Computed values

LDA gives Ga6N5As (space group P3m1) (remark: doubtful: the average over energy may be far from the value at the Fermi level itself, and can even change the other way) a density of states within about 0.4 eV of the Fermi level of 0.126 states/eV per atom.

PBEsol predicts that substitutional Ge on the Al site (4-fold site) in Al4CuRu (space group R-3m) (substituted fraction x = 1/16) has a density of states within about 0.4 eV of the Fermi level of 0.360 states/eV per atom.

PBE gives a neutral B interstitial defect in Hg3Pd7Ba2O14 (space group C2/m) (supercell of 26 atoms) a density of states within about 0.4 eV of the Fermi level of 0.283 states/eV per atom.

PBE gives substitutional Mn on the Ti site in TiZr2N3 (space group P-3m1) (substituted fraction x = 1/4) a density of states within about 0.4 eV of the Fermi level of 0.374 states/eV per atom, a spin polarisation near the Fermi level of 8.15 %, a net spin moment of the cell of 3.914 μB and a largest spin moment on one atom of 3.884 μB.

PBE predicts that Nb substituting for Ta in Ta2VC3 (space group I4/mmm) (25% Nb) (remark: doubtful: the k-mesh, or the interpolation on it, may be too coarse) has a density of states within about 0.4 eV of the Fermi level of 0.455 states/eV per atom.

PBEsol predicts that Ag substituting for Cu in Cu3Sn (space group P63/mmc) (1 in 18) has a density of states within about 0.4 eV of the Fermi level of 0.260 states/eV per atom.

PBEsol predicts that Li substituting for Mg in MgCuSn (space group F-43m) (1 in 8) has a density of states within about 0.4 eV of the Fermi level of 0.345 states/eV per atom.

LDA gives Si4Ge3C (space group P-43m) a density of states within about 0.4 eV of the Fermi level of 0.078 states/eV per atom, a highest zone-centre vibration of the computed cell of 580.3 cm⁻¹ and an energy of mixing from SiGe and SiC in the F-43m structure of 265.3 meV/atom.